Calculated properties

Sn2Ge2Se5O3, two-dimensional structure
functional: GGA-PBE
remark: doubtful: the cell and its end members may not have kept one structure
enthalpy of mixing from the two-dimensional end members SnGeO4 and SnGeSe4 of the same structure type: 167.8 meV/atom